formula & space group & case & theory & remark & result \\
\hline
HfTi4C5 & I4/mmm & (110) surface, 8.7 Å film & DFT (PBEsol) & - & electronic density of states near the Fermi level (within about 0.2 eV) 0.177 states/eV per atom \\
Pt$_2$Pd$_7$ & No. 189 & (10-10) surface plane, 6.6 Å thick & r2SCAN+SOC & - & electronic density of states near the Fermi level (within about 0.2 eV) 1.932 states/eV per atom \\
Ti$_4$NiBi$_2$ & No. 140 & (101) surface plane, 10.8 Å thick & BEEF-vdW & - & electronic density of states near the Fermi level (within about 0.2 eV) 1.149 states/eV per atom; spin polarization near E$_F$ -0.56 %; maximum site-projected spin moment 0.731 Bohr magnetons \\
CoSn$_2$ & - & (100)-oriented slab, thickness ≈ 13 Å & mBEEF & - & electronic density of states near the Fermi level (within about 0.2 eV) 0.615 states/eV per atom \\
ScHfIr2 & P4/mmm & (110) surface, 11.0 Å film & TM & - & electronic density of states near the Fermi level (within about 0.2 eV) 0.696 states/eV per atom \\
Pt$_2$NiCu$_3$ & - & (001)-oriented slab, thickness ≈ 11 Å, indices referred to the ordered cell, Fe substituted for the outermost Cu & r2SCAN meta-GGA & doubtful & electronic density of states near the Fermi level (within about 0.2 eV) 0.819 states/eV per atom; spin polarization near E$_F$ -48.05 % \\
Ba$_2$CaTaO$_6$ & No. 12 & (010) surface plane, 5.9 Å thick & DFT (PBEsol) & - & electronic density of states near the Fermi level (within about 0.2 eV) 0.968 states/eV per atom \\
HfTaNb & P3m1 & (11-20) surface, 11.7 Å film & DFT (PBEsol) & - & electronic density of states near the Fermi level (within about 0.2 eV) 1.425 states/eV per atom \\
Sc3Ir2Ga4 & - & (001) film, about 14 Å thick (on the ordered crystal's own axes) & r2SCAN meta-GGA & - & electronic density of states near the Fermi level (within about 0.2 eV) 0.522 states/eV per atom \\
Mg4PtSi2 & R-3m & (11-20) surface, 8.8 Å film & r2SCAN meta-GGA & - & electronic density of states near the Fermi level (within about 0.2 eV) 0.426 states/eV per atom \\
FeSi$_2$ & - & (110)-oriented slab, about 8 Å thick, with cobalt in place of the outermost iron & r2SCAN meta-GGA & - & electronic density of states near the Fermi level (within about 0.2 eV) 0.727 states/eV per atom \\
CoIn$_8$ & No. 189 & (10-10) surface plane, 13.5 Å thick & HISS & - & electronic density of states near the Fermi level (within about 0.2 eV) 0.370 states/eV per atom \\
TiMnAl$_2$ & No. 123 & - & PBEsol+SOC & - & electronic density of states near the Fermi level (within about 0.2 eV) 0.728 states/eV per atom; maximum site-projected spin moment 2.537 Bohr magnetons; maximum magnitude of the site-projected orbital moment 0.020 Bohr magnetons \\
ordered Sr$_{0.5}$Ca$_{0.5}$NbO$_3$ & No. 121 & - & HSE06 hybrid DFT & - & electronic density of states near the Fermi level (within about 0.2 eV) 0.243 states/eV per atom \\
B2 YbIr & - & - & HSE06 hybrid DFT & doubtful & electronic density of states near the Fermi level (within about 0.2 eV) 1.556 states/eV per atom \\
BaCoSi$_2$ & - & (100)-oriented slab, thickness ≈ 10 Å, indices referred to the ordered cell, La substituted for the outermost Ba & HISS & - & electronic density of states near the Fermi level (within about 0.2 eV) 0.521 states/eV per atom \\
YMnNiGe$_2$ & No. 119 & (100) surface plane, 8.0 Å thick & DFT (PBEsol) & - & electronic density of states near the Fermi level (within about 0.2 eV) 0.776 states/eV per atom; spin polarization near E$_F$ -22.05 %; maximum site-projected spin moment 3.315 Bohr magnetons \\
Nb$_2$CuC MAX phase & - & - & N12 & - & electronic density of states near the Fermi level (within about 0.2 eV) 0.748 states/eV per atom \\
Pd$_3$Ni$_2$ & No. 15 & (010) surface plane, 13.1 Å thick & HSE06 hybrid DFT & - & electronic density of states near the Fermi level (within about 0.2 eV) 0.307 states/eV per atom; spin polarization near E$_F$ -23.37 %; maximum site-projected spin moment 1.429 Bohr magnetons \\
MnNiCu$_2$ & No. 139 & (100) surface plane, 7.0 Å thick & HSE06 hybrid DFT & - & electronic density of states near the Fermi level (within about 0.2 eV) 0.251 states/eV per atom; spin polarization near E$_F$ -11.72 %; maximum site-projected spin moment 4.277 Bohr magnetons \\
ScZrRuCo & No. 216 & (110) surface plane, 8.9 Å thick & BEEF-vdW & - & electronic density of states near the Fermi level (within about 0.2 eV) 0.855 states/eV per atom \\
Ag$_3$Cu$_4$ & No. 166 & - & DFT (PBEsol) & - & electronic density of states near the Fermi level (within about 0.2 eV) 0.285 states/eV per atom; Hill-averaged shear modulus G$_H$ 39.06 GPa; VRH Young's modulus 107.2 GPa; c$_{11}$ 209.1 GPa; c$_{12}$ 117.5 GPa; c$_{13}$ 99.04 GPa \\
TaMn$_4$Al$_3$ & No. 123 & (110) surface plane, 10.6 Å thick & HSE06 hybrid DFT & - & electronic density of states near the Fermi level (within about 0.2 eV) 0.376 states/eV per atom; spin polarization near E$_F$ -26.08 %; maximum site-projected spin moment 4.047 Bohr magnetons \\
MnCoCdSi & No. 99 & (110) surface plane, 3.9 Å thick & r2SCAN+rVV10 & - & electronic density of states near the Fermi level (within about 0.2 eV) 0.811 states/eV per atom; spin polarization near E$_F$ -42.78 %; maximum site-projected spin moment 3.778 Bohr magnetons \\